* monoclinic (NH$_4$)$_2$CdNi(SCN)$_6$ (No. 14): r2SCAN+rVV10 electrons per atom (filled shells, N 2p) 3.8, band centre from the valence band top (filled shells, N 2p) -5.10 eV, electrons per atom (filled shells, H 1s) 0.5, band centre from the valence band top (filled shells, H 1s) -8.74 eV, electrons per atom (filled shells, S 3p) 4.4, band centre from the valence band top (filled shells, S 3p) -2.42 eV
* Zr3InN (C2/m): r2SCAN electrons per atom (filled shells, N 2p) 4.0, band centre from the Fermi level (filled shells, N 2p) -4.99 eV
* triclinic C$_{30}$H$_{15}$IN$_9$ (No. 1): r2SCAN+rVV10 electrons per atom (filled shells, I 5p) 4.8, band centre from the valence band top (filled shells, I 5p) -2.25 eV
* monoclinic V$_3$SI$_3$Br$_4$ (No. 8): r2SCAN+U+rVV10 electrons per atom (filled shells, V 3d) 3.5, band centre from the valence band top (filled shells, V 3d) -1.94 eV, electrons per atom (filled shells, S 3p) 4.7, band centre from the valence band top (filled shells, S 3p) -2.40 eV, electrons per atom (filled shells, I 5p) 5.2, band centre from the valence band top (filled shells, I 5p) -2.17 eV
* orthorhombic V$_3$MoMn$_4$ (No. 47): r2SCAN electrons per atom (filled shells, V 3d) 3.9, band centre from the Fermi level (filled shells, V 3d) -1.89 eV, electrons per atom (filled shells, Mo 4d) 5.4, band centre from the Fermi level (filled shells, Mo 4d) -2.78 eV, electrons per atom (filled shells, Mn 3d) 5.8, band centre from the Fermi level (filled shells, Mn 3d) -2.50 eV
* hexagonal SrAg$_2$Ga (No. 194): r2SCAN electrons per atom (filled shells, Ag 4d) 9.8, band centre from the Fermi level (filled shells, Ag 4d) -5.19 eV, electrons per atom (filled shells, Ga 4s) 1.5, band centre from the Fermi level (filled shells, Ga 4s) -6.41 eV, electrons per atom (filled shells, Ga 4p) 3.0, band centre from the Fermi level (filled shells, Ga 4p) -2.20 eV
* Cr2Ni9Pd (P4/mmm): r2SCAN electrons per atom (filled shells, Cr 3d) 5.1, band centre from the Fermi level (filled shells, Cr 3d) -2.43 eV, electrons per atom (filled shells, Ni 3d) 8.8, band centre from the Fermi level (filled shells, Ni 3d) -2.18 eV, electrons per atom (filled shells, Pd 4d) 9.3, band centre from the Fermi level (filled shells, Pd 4d) -3.66 eV
* Ag5In2O6 (P-31m): r2SCAN electrons per atom (filled shells, Ag 4d) 9.7, band centre from the Fermi level (filled shells, Ag 4d) -3.17 eV, electrons per atom (filled shells, In 5s) 0.5, band centre from the Fermi level (filled shells, In 5s) -5.21 eV, electrons per atom (filled shells, In 5p) 0.7, band centre from the Fermi level (filled shells, In 5p) -3.71 eV
* Cd2K3RbSn2 (Pm, #6): r2SCAN electrons per atom (filled shells, Rb 4p) 6.0, band centre from the valence band top (filled shells, Rb 4p) -12.53 eV, electrons per atom (filled shells, K 3p) 6.0, band centre from the valence band top (filled shells, K 3p) -15.39 eV, electrons per atom (filled shells, Cd 4d) 10, band centre from the valence band top (filled shells, Cd 4d) -8.99 eV
* orthorhombic PuHgInSb (No. 47): r2SCAN+rVV10 electrons per atom (filled shells, In 5s) 1.3, band centre from the Fermi level (filled shells, In 5s) -5.30 eV, electrons per atom (filled shells, In 5p) 1.9, band centre from the Fermi level (filled shells, In 5p) -3.28 eV, electrons per atom (filled shells, Sb 5s) 1.5, band centre from the Fermi level (filled shells, Sb 5s) -9.40 eV
* tetragonal LaYRh$_4$Si$_4$ (No. 123): r2SCAN electrons per atom (filled shells, La 5d) 2.2, band centre from the Fermi level (filled shells, La 5d) -3.07 eV, electrons per atom (filled shells, La 4f) 0.2, band centre from the Fermi level (filled shells, La 4f) -2.29 eV, electrons per atom (filled shells, Y 4d) 2.1, band centre from the Fermi level (filled shells, Y 4d) -2.87 eV
* zircon-type NdCrO$_4$: r2SCAN+U electrons per atom (filled shells, Nd 5d) 1.1, band centre from the valence band top (filled shells, Nd 5d) -4.65 eV, electrons per atom (filled shells, Cr 3d) 3.9, band centre from the valence band top (filled shells, Cr 3d) -5.08 eV, electrons per atom (filled shells, O 2p) 4.8, band centre from the valence band top (filled shells, O 2p) -4.06 eV
* tetragonal Rh$_2$ZrSn (No. 139): r2SCAN electrons per atom (filled shells, Rh 4d) 8.4, band centre from the Fermi level (filled shells, Rh 4d) -3.07 eV, electrons per atom (filled shells, Zr 4d) 3.0, band centre from the Fermi level (filled shells, Zr 4d) -3.26 eV, electrons per atom (filled shells, Sn 5s) 1.3, band centre from the Fermi level (filled shells, Sn 5s) -8.89 eV
* CrPd2Pt (P4/mmm): r2SCAN electrons per atom (filled shells, Cr 3d) 4.8, band centre from the Fermi level (filled shells, Cr 3d) -2.00 eV, electrons per atom (filled shells, Pd 4d) 9.3, band centre from the Fermi level (filled shells, Pd 4d) -2.97 eV, electrons per atom (filled shells, Pt 5d) 9.0, band centre from the Fermi level (filled shells, Pt 5d) -3.24 eV
* trigonal Ti$_3$Se$_2$S$_4$ (No. 156): r2SCAN+rVV10 electrons per atom (filled shells, Ti 3d) 2.6, electrons per atom (filled shells, Se 4p) 4.4, band centre from the Fermi level (filled shells, Se 4p) -2.88 eV, electrons per atom (filled shells, S 3p) 4.6, band centre from the Fermi level (filled shells, S 3p) -3.37 eV
* orthorhombic AgGe$_3$Te$_4$ (No. 44): r2SCAN+rVV10 electrons per atom (filled shells, Ag 4d) 9.8, band centre from the Fermi level (filled shells, Ag 4d) -4.36 eV, electrons per atom (filled shells, Ge 4s) 1.8, band centre from the Fermi level (filled shells, Ge 4s) -7.60 eV, electrons per atom (filled shells, Ge 4p) 2.3, electrons per atom (filled shells, Te 5s) 1.8
* monoclinic Ba$_2$Ir$_2$Al$_3$ (No. 12): r2SCAN electrons per atom (filled shells, Ba 5p) 5.9, band centre from the Fermi level (filled shells, Ba 5p) -13.83 eV, electrons per atom (filled shells, Ir 5d) 8.4, band centre from the Fermi level (filled shells, Ir 5d) -2.57 eV, electrons per atom (filled shells, Al 3p) 2.4, band centre from the Fermi level (filled shells, Al 3p) -3.08 eV
* monoclinic SrGe$_2$F$_6$ (No. 12): r2SCAN+rVV10 electrons per atom (filled shells, Ge 4s) 1.6, band centre from the valence band top (filled shells, Ge 4s) -3.98 eV, electrons per atom (filled shells, Ge 4p) 1.0, band centre from the valence band top (filled shells, Ge 4p) -3.54 eV, electrons per atom (filled shells, F 2p) 5.6, band centre from the valence band top (filled shells, F 2p) -4.19 eV
* Cr4Rh4Pt5 (I4/m): r2SCAN electrons per atom (filled shells, Cr 3d) 4.9, band centre from the Fermi level (filled shells, Cr 3d) -2.10 eV, electrons per atom (filled shells, Rh 4d) 8.2, band centre from the Fermi level (filled shells, Rh 4d) -2.74 eV, electrons per atom (filled shells, Pt 5d) 8.9, band centre from the Fermi level (filled shells, Pt 5d) -3.88 eV
* monoclinic Hg$_2$SIBr (No. 12): r2SCAN+rVV10 electrons per atom (filled shells, Hg 5d) 9.9, band centre from the valence band top (filled shells, Hg 5d) -6.33 eV, electrons per atom (filled shells, S 3p) 4.8, band centre from the valence band top (filled shells, S 3p) -2.43 eV, electrons per atom (filled shells, I 5p) 5.5, band centre from the valence band top (filled shells, I 5p) -1.48 eV
* orthorhombic La$_3$RhPd$_2$InSn$_2$ (No. 38): r2SCAN electrons per atom (filled shells, Pd 4d) 9.2, band centre from the Fermi level (filled shells, Pd 4d) -3.27 eV, electrons per atom (filled shells, In 5s) 1.2, band centre from the Fermi level (filled shells, In 5s) -5.40 eV, electrons per atom (filled shells, In 5p) 2.0, band centre from the Fermi level (filled shells, In 5p) -2.06 eV
* rhombohedral Li$_2$TlPuO$_6$ (No. 146): r2SCAN electrons per atom (filled shells, Pu 5f) 4.7, band centre from the valence band top (filled shells, Pu 5f) -1.70 eV, electrons per atom (filled shells, O 2p) 4.7, band centre from the valence band top (filled shells, O 2p) -2.02 eV
* La2In3Al (Fmmm): r2SCAN electrons per atom (filled shells, La 5d) 2.2, band centre from the Fermi level (filled shells, La 5d) -1.78 eV, electrons per atom (filled shells, La 4f) 0.1, band centre from the Fermi level (filled shells, La 4f) -1.38 eV, electrons per atom (filled shells, In 5s) 1.0, band centre from the Fermi level (filled shells, In 5s) -6.11 eV
* orthorhombic Hf$_2$Co$_5$B$_4$ (No. 69): r2SCAN electrons per atom (filled shells, Hf 5d) 2.9, band centre from the Fermi level (filled shells, Hf 5d) -3.23 eV, electrons per atom (filled shells, Co 3d) 7.8, band centre from the Fermi level (filled shells, Co 3d) -2.58 eV, electrons per atom (filled shells, B 2p) 2.6, band centre from the Fermi level (filled shells, B 2p) -4.36 eV
* orthorhombic La$_2$Rh$_3$Si$_5$ (No. 72): r2SCAN electrons per atom (filled shells, La 5d) 2.3, band centre from the Fermi level (filled shells, La 5d) -2.89 eV, electrons per atom (filled shells, La 4f) 0.2, band centre from the Fermi level (filled shells, La 4f) -2.11 eV, electrons per atom (filled shells, Rh 4d) 8.3, band centre from the Fermi level (filled shells, Rh 4d) -3.11 eV
* MgRh2 (Cm): r2SCAN electrons per atom (filled shells, Rh 4d) 8.4, band centre from the Fermi level (filled shells, Rh 4d) -2.59 eV
* triclinic C$_{28}$H$_{26}$N$_2$Te$_2$ (No. 2): r2SCAN+rVV10 electrons per atom (filled shells, Te 5s) 1.8, band centre from the valence band top (filled shells, Te 5s) -10.05 eV, electrons per atom (filled shells, Te 5p) 3.6, band centre from the valence band top (filled shells, Te 5p) -2.17 eV
* Gd4Zr3O12 (P1): r2SCAN electrons per atom (filled shells, O 2p) 4.9, band centre from the valence band top (filled shells, O 2p) -1.88 eV
* hexagonal NbAlB$_4$ (No. 191): r2SCAN electrons per atom (filled shells, Nb 4d) 4.0, band centre from the Fermi level (filled shells, Nb 4d) -3.93 eV, electrons per atom (filled shells, Al 3p) 1.4, band centre from the Fermi level (filled shells, Al 3p) -8.78 eV, electrons per atom (filled shells, B 2p) 2.6, band centre from the Fermi level (filled shells, B 2p) -5.89 eV
* triclinic Rb$_2$PbO$_2$ (No. 2): r2SCAN+rVV10 electrons per atom (filled shells, O 2p) 5.1, band centre from the valence band top (filled shells, O 2p) -1.45 eV
* hexagonal SrCaPt$_8$B$_2$ (No. 191): r2SCAN electrons per atom (filled shells, Pt 5d) 9.0, band centre from the Fermi level (filled shells, Pt 5d) -3.30 eV, electrons per atom (filled shells, B 2p) 2.6, band centre from the Fermi level (filled shells, B 2p) -5.33 eV
* tetragonal TiNi$_{12}$Ga$_3$ (No. 123): r2SCAN electrons per atom (filled shells, Ti 3d) 3.0, band centre from the Fermi level (filled shells, Ti 3d) -2.75 eV, electrons per atom (filled shells, Ni 3d) 8.8, band centre from the Fermi level (filled shells, Ni 3d) -2.03 eV, electrons per atom (filled shells, Ga 4s) 1.3, band centre from the Fermi level (filled shells, Ga 4s) -7.43 eV